First-principles data

wadeite (K2ZrSi3O9) by r²SCAN shifted to the HSE06 gap → refractive index n (λ → ∞) 1.63, electronic contribution to the dielectric constant 2.65, real refractive index (589 nm) 1.64, Δn(λ → ∞) 0.025, birefringence (λ = 589 nm) 0.027, Abbe number V_d 59; vs experimental value: refractive index 1.653 (wadeite, at 589 nm, along c); K2ZrSi3O9 (wadeite, P-6): size of the birefringence 0.03 (at 589 nm)